At the r2SCAN+U and HSE06 level, NiGeO3 (R-3) shows an ε(0) of 10.5.
At the r2SCAN+rVV10 level, ordered CaTe0.5Se0.5 (R-3m) (at 600 K) shows a wavenumber below which modes carry 50% of the heat in a polycrystal with 100 nm grains of 69 cm-1 and a wavenumber below which modes carry 90% of the heat in a polycrystal with 100 nm grains of 130 cm-1.